According to LDA, Cs2CdGeSO3 (space group No. 1) (remark: doubtful: it includes the strain energy of another functional's geometry) has an energy of mixing from Cs2CdGeO4 and Cs2CdGeS4 in the I-4 structure of 10.37 meV/atom.